Computed values

Within DFT (LDA), stannite Cu2GeHgS4 is found to have a ΔEf of -0.42 eV atom⁻¹.
SeSn3Te4Zn2 (R3m, No. 160) was studied in DFT (LDA), where its theoretical band gap equals 0.00 eV.
Within rVV10, C5H3ClN2O2 (P1) (at 4 GPa) is found to have an E_onset (α = 10 μm⁻¹) of 2.311 eV, a reflectivity at 589 nm of 21.19 %, a n at 589 nm of 2.706, an extinction coefficient at 589 nm of 0.018, a n at 193 nm of 1.504 and an extinction coefficient at 193 nm of 0.556.
Ag3Ni (P63/mmc, No. 194) was studied in EAM (force field), where its volume per atom equals 15.9 Å^3/atom.
Within MACE-MPA-0 (machine-learned potential), InSnPS6 (R3) is found to have a K0 of 49 GPa.
Within DFT (LDA), C28H24N2O4Te4 (P-1) is found to have a theoretical smallest valence-to-conduction band gap at the same k-point of 0.988 eV.
Within DFT-PBEsol, CrPd3 (I4/mmm, No. 139) (pressure: 5 GPa) is found to have a volume per atom of 13.8 Å^3/atom.
As6Cu6Hf2Ta (P-31m, No. 162) (+1.5% equibiaxial strain in (11-20)) was studied in DFT-PBEsol, where its volume per atom equals 16.6 Å^3/atom.
MgO4V2 (Cmcm, No. 63) was studied in DFT-PBEsol (remark: not the ground state), where its magnetization M equals 0.45 μB per atom.
ordered LaRh2Ga0.5Al1.5 (P-4m2, No. 115) was studied in DFT-PBEsol, where its ΔEf equals -0.83 eV atom⁻¹.
Within WC, ordered Sr0.5Ca0.5NbO3 (Pmn21, No. 31) (uniaxially strained by +1.5% along [010]) is found to have a mean density of states in a window of roughly ±0.4 eV centred on EF of 0.300 states/eV per atom.
Within DFT-PBEsol, CrV8W3 (C2/m, No. 12) is found to have a mean density of states in a window of roughly ±0.4 eV centred on EF of 1.167 states/eV per atom.
Within SevenNet-0 (machine-learned potential), Al4CdOSb4 (R3m, No. 160) is found to have a volume per atom of 27.7 Å^3/atom.
In experiments on NiSn (phase not stated), the formation enthalpy is -62.7 kJ/mol (298 K). NiSn (C2/m, No. 12) was studied in DFT-HSE06, where its ΔEf equals -0.29 eV atom⁻¹.
Pt4Rh5 (I4/mmm, No. 139) (uniaxially strained by +1.5% along [110]) was studied in DFT-PBEsol, where its volume per atom equals 14.2 Å^3/atom.
Within DFT-PBEsol, CaCu (P63/mmc) is found to have a K0 of 31 GPa.